First-principles data

Compound & System & Functional & Remark & Result \\
\hline
freestanding HfO₂ membrane with (011) faces and 8 cation layers, derived from the monoclinic P21/c polymorph & 37 Å² surface cell, 3 × (one O swapped for 2 F) on each of the top and bottom faces & one-shot HSE06 on r²SCAN+rVV10 orbitals and geometries & not checked against measurements & surface energy (mean of both faces, relative to the crystal and free HF and H2O at 0 K) -0.65 J/m2; energy relative to the bulk monoclinic (P21/c) phase and free HF and H2O at 0 K -187.7 meV per cation; energy change from the bare film (per O replaced by 2 F, taking up HF and giving off H2O, negative if favorable) -1.752 eV; change in ionisation energy from the bare film (from the bulk band edge, mean of both faces) 3.39 eV \\
freestanding Hf₀.₅Zr₀.₅O₂ membrane with (1̄11) faces and 5 cation layers, derived from the monoclinic P21/c polymorph & 3 NH₃ adsorbed on each side of the slab per 44 Å² cell, alternating Hf and Zr cation planes & LDA on r²SCAN+rVV10 geometries & not checked against measurements & surface energy (mean of both faces, relative to the crystal and free NH3 at 0 K) -0.01 J/m2; energy relative to the bulk monoclinic (P21/c) phase and free NH3 at 0 K -2.4 meV per cation; energy change from the bare film (per NH3 taken up, negative if favorable) -1.235 eV \\
Pca2_1 ZrO₂ (100) slab in vacuum (6 cation layers) & P ∥ c, 4 H₂O(ads) per face, 26 Å² cell & HSE06 on r²SCAN+rVV10 geometries & the same calculation in r2SCAN+rVV10 missed its lab check & surface energy (mean of both faces, relative to the crystal and free H2O at 0 K) -0.68 J/m2; energy change from the bare film (per H2O taken up, negative if favorable) -0.826 eV \\
free-standing α-Ga₂O₃ in the corundum structure (R3̄c, (011̄2) slab, thickness = 4 cation layers) & bare slab, Miller indices for a 5.0 × 5.0 × 13.4 Å cell & one-shot HSE06 on r²SCAN+rVV10 orbitals and geometries & not checked against measurements & surface energy (mean of both faces) 1.36 J/m2; energy relative to the bulk β (C2/m) phase 635.0 meV per cation; energy of the crystal that it was cut from relative to the bulk β (C2/m) phase 72.4 meV per cation \\